Computed values

compound & symmetry & case & functional & remark & result \\
\hline
CH$_{3}$CH(CH$_{2}$)CH$_{3}$* → CH$_{3}$C(CH$_{2}$)CH$_{3}$* + H* on the Al-terminated RuAl(100) surface & - & - & harmonic transition-state theory on RPBE//rev-vdW-DF2 & - & log10 of the forward rate constant in s⁻¹ (200 °C) 3.6; log10 of the forward rate constant in s⁻¹ (300 °C) 5.2; log10 of the forward rate constant in s⁻¹ (400 °C) 6.4; log10 of the backward rate constant in s⁻¹ (300 °C, per site at unit coverages) 9.7 \\
transition state of hydrogen in-diffusion at the silicon-terminated NiSi$_{2}$(111) surface & - & the most weakly bound atom of an adsorbed layer of 9.8 H atoms/nm² (5 per cell), with the others left on the surface, between its most stable site up to 2.58 Å deep and that 2.58 to 5.16 Å deep & rev-vdW-DF2 & - & largest displacement of a host atom (in the cell, from all its H atoms together) 0.32 Å; strain energy of the host lattice (in the cell, from all its H atoms together) 0.95 eV \\
O-deficient, Sr-doped monoclinic ZrO$_{2}$ (P21/c), 3.12% of cation sites holding Sr and 1.56% of O sites empty for charge neutrality & - & film constrained in plane to the (001) net of the polar phase, biaxially strained by 0%, own lowest-energy orientation, alloy modeled by one Zr$_{31}$SrO$_{63}$ SQS & r²SCAN & not checked against measurements & mean static permittivity (at fixed strain) 20.4; static permittivity normal to the film (at fixed strain, with its long axis along the film's normal and its twofold axis in the film's plane) 17.1; mean optical permittivity 4.82; lowest principal static permittivity (at fixed strain) 16.8; middle principal static permittivity (at fixed strain) 22.0; highest principal static permittivity (at fixed strain) 22.3 \\
clean (110) surface of tungsten & - & reaction [C5H14NSi]* + HfCp2Cl2 → Cl* + [C5H14NSi]Hf(C5H5)2Cl* (HfCp2Cl2 = dichlorobis(cyclopentadienyl)hafnium) at a full inhibitor layer of (dimethylamino)trimethylsilane (bound by SiMe3(NMe2) → SiC5H14N* + ½ H2; 2.0 per nm²), in-plane cell area 1.48 nm², pressure of the gas 10 Pa & transition-state theory on r2SCAN+rVV10 & not checked against measurements; the top may be a constrained point on the way into the layer; with estimated vibrations & log10 of the prefactor of the reaction from the adsorbed state in s⁻¹ (250 °C) 12.0; log10 of the rate constant of the reaction from the adsorbed state in s⁻¹ (250 °C) -0.3 \\
sinoite (disilicon dinitride oxide) & - & $\mathrm{H_{i}}$-$\mathrm{B_{Si}}$ associate, charge +1, spin 1/2, about C1 symmetry, nucleus: H with 1 N at 1.03 Å, part of the defect, 3.07 Å from the atom with the most spin & PBEsol on HSE06 geometries & - & isotropic ¹H hyperfine coupling a 0.35 MHz; axial ¹H hyperfine coupling b (A∥ = a + 2b) 1.24 MHz; net spin on the atom (in its Voronoi cell) 0.000 electrons \\
GaN(0001), with three Cl for every four top Ga atoms & - & band of the Ga-Cl stretch of Cl bonded to Ga (mixed with the motion of the slab's own bonds; 3 modes per cell), 1.0 nm² per periodic cell & r2SCAN+rVV10 & not checked against measurements; the slab has an unscreened polarization field; less sure, as it couples to atoms that were held & infrared intensity (per cell, field normal to the surface) 45 km/mol \\
gas-phase ion-pair formation e⁻ + AlH2(SiMe3) → AlH2⁻ + SiMe3⁺ + e⁻ & - & - & r2SCAN-D4//ωB97X-D3(BJ) & not checked against measurements & thermochemical threshold energy at 0 K 8.04 eV \\
pair of neutral Sn and Hf atoms in vacuum & - & vs. E$_{cm}$, classical scattering on the repulsive part of V(r), lowest state found & scalar-relativistic LDA & not checked against measurements & momentum-transfer cross section (at 100 eV) 5.47 Å²; momentum-transfer cross section (at 300 eV) 3.52 Å²; momentum-transfer cross section (at 1000 eV) 2.02 Å²; momentum-transfer cross section (at 3000 eV) 1.14 Å² \\
the reaction chain-C6* → 2 CCC* on Si-terminated NbSi2(10-12) & - & chain-C6: a chain of bare carbon atoms & rev-vdW-DF2 & the surface itself rearranges & C-C distance in the transition state (breaking bond) 1.98 Å; magnitude of the transition state's imaginary frequency (rigid slab) 463 cm-1; net Bader charge on the adsorbate in the transition state -4.28 e; zero-point correction to the forward barrier -0.10 eV \\
regular O atom near the amorphous Al$_{2}$O$_{3}$/bixbyite In$_{2}$O$_{3}$(001) interface & - & 0.0 Å into the amorphous Al2O3 from interface 2, total charge +1, reaction: O-H → H on another O, sought towards the channel's middle & HSE & one path at one site in one model; not checked against measurements & forward barrier 0.12 eV \\
(2×1)-reconstructed Si$_{0.5}$Ge$_{0.5}$(100) surface with every dimer atom capped by a single H, after adsorbing 6.5 × 10¹⁴ O atoms/cm² & - & 1.23 nm² slab cell & r2SCAN+rVV10 & a rebuilt layer, which a real surface needn't reach; one random arrangement of the alloy & mean Bader charge before the modification (surface Si bonded to 1 O of the added atoms) 0.28 e; mean Bader charge after the modification (surface Si bonded to 1 O of the added atoms) 1.20 e; mean length of the intact back bonds to Ge, Si before the modification (surface Si bonded to 1 O of the added atoms) 2.393 Å; mean length of the intact back bonds to Ge, Si after the modification (surface Si bonded to 1 O of the added atoms) 2.372 Å \\
H$_{2}$O adsorbed on the clean RuO$_{2}$(110) surface & - & intact molecule, surface coverage 0.85 nm^-2 & vdW-DF2 & the same calculation in r2SCAN+rVV10 missed its lab check & adsorption energy (negative if bound) -1.10 eV \\
copper & - & $\mathrm{Va_{Cu}}$-$\mathrm{Pd_{Cu}}$ associate, lowest-energy structure on the migration pathway & GGA-PBEsol & a rival form or path lies close; this method missed its lab check & relaxation volume -0.4 Å³ \\
ion-pair production in the gas phase (e + WCl$_{3}$(OH) → WCl$_{2}$(OH)⁺ + Cl⁻ + e) & - & - & CCSD(T)//ωB97X-D3(BJ) & not checked against measurements; a ground state's spin is unsure & thermochemical threshold energy at 0 K 7.85 eV \\
initially bare InP(110), after adsorbing 5.4 Cl per nm² & - & 1.47 nm² cell & RPBE//r2SCAN+rVV10 & a rebuilt layer, which a real surface needn't reach; r2SCAN+rVV10 missed its lab check on level shifts & shift of the vacuum level from the unmodified surface (against the potential deep in the slab) 1.50 eV \\
aqueous half-reaction [Pd(OH)6]²⁻ + 2 H⁺ + 2 e⁻ ⇌ [Pd(OH)4]²⁻ + 2 H2O & - & - & ωB97M-V/SMD//B3LYP-D4 with 12 explicit outer waters plus a DLPNO-CCSD(T) correction found without them & the method's mean absolute error on like measurements is 0.09 V & standard reduction potential vs SHE 1.32 V \\
single Na atom on freestanding pristine monolayer WS$_{2}$ in the 1H phase & - & - & r2SCAN+rVV10 & this method missed its lab check & binding energy (at its deepest site, against the free atom, positive if bound) 1.05 eV; energy relative to the free atom (at the transition state for passing through) 7.82 eV; energy relative to bulk Na (at its deepest site) 0.09 eV; energy relative to bulk Na (at the transition state for passing through) 8.96 eV \\
ScAl & No. 221 & F bound to the Sc vacancy, F coordination: 2 Al + 3 Sc, incl. E$_{f}$ of the Sc vacancy, μ_F from F$_{2}$(g), μ_Sc from elemental Sc & PBEsol on rescaled r2SCAN geometries & not checked against measurements & solution energy (without zero-point energy) -1.91 eV; solution energy (with zero-point energy from r2SCAN) -1.90 eV \\
rutile tin dioxide & No. 136 & $\mathrm{Fe_{Sn}}$, charge -1, spin 5/2, about D2h symmetry, nucleus: Sn with 6 O at 2.04 to 2.09 Å, 3.16 Å from the atom with the most spin, mean of 2 alike & PBEsol on HSE06 geometries & the isotropic part lacks core polarization & isotropic ¹¹⁹Sn hyperfine coupling a -21.9 MHz; axial ¹¹⁹Sn hyperfine coupling b (A∥ = a + 2b) -0.99 MHz \\
indium zinc oxide (amorphous, 5 In per 1 Zn) & - & In atom (bonded to 6 O; 2.56 Å from the defect) at interstitial H (charge -1; as a hydroxyl; nearest metals In at 2.4 Å, In at 2.6 Å, In at 2.6 Å, In at 2.9 Å and In at 3.0 Å) & r²SCAN & not checked against measurements; a learned potential made the glass; it may ionize in a larger cell; metals trap two of the electrons, and in HSE06 such forms are almost never as stable as charge +1; includes a lasting rearrangement of the glass; without the cell's charged background, about 0.2 eV higher per unit of positive charge; with the core hole its sign may differ & initial-state In 1s binding-energy shift (relative to its element's mean in the defect-free film) 0.19 eV; initial-state In 1s binding-energy shift (relative to the same atom without the defect) 0.15 eV \\
molybdenum phosphide & No. 187 & free-standing (0001) slab, 0.8 nm thick,, thickness 5 atomic layers, two Mo-terminated surfaces, plus an ordered top-side F adlayer, areal density 5.5 at./nm², T = 300 K, I ∥ [1$\bar{1}$00] & PBEsol + non-self-consistent spin-orbit coupling on rescaled r2SCAN geometries & not checked against measurements; for the clean film: functionals differ widely on its moments & ratio to the clean film's ballistic conductance (along the same crystal direction) 0.714 \\
OH-terminated SiO$_{2}$(101) (α-cristobalite, single silanols, 4.9 OH nm⁻²) & - & etch step (*O)SiF3 + HCl(g) → *OH + SiClF3(g) (HCl breaking the last Si-O back bond), A$_{cell}$ = 1.63 nm² & rev-vdW-DF2//r2SCAN+rVV10 & r2SCAN+rVV10 missed its lab check on barriers & activation barrier (from the adsorbed state) 1.18 eV; transition-state energy (relative to the separated reactants) 0.77 eV; reverse barrier (from the adsorbed products) 0.62 eV \\
AlP & F-43m & Lomer edge dislocation, Burgers vector 1/2⟨110⟩, line along ⟨110⟩, glide plane (001), core structure: 5/7 ring, dipole array with cores 19 Å apart & HSE06 on r2SCAN geometries & not checked against measurements; the crystal between the cell's cores is strongly sheared & line energy (core and elastic parts, mean of the Al and P cores) 1.229 eV/Å \\
an N vacancy in a stack of amorphous HfO2 and amorphous SiO2 between TiN(001) electrodes with 1.7 more O per nm² & - & 4.2 Å inside the electrode from interface 1 (with the amorphous HfO2), at a site bonded to 6 Ti, 8.6×10¹³ per cm² & r²SCAN & one site in one model & shortest distance across the vacancy, Ti-Ti 3.05 Å \\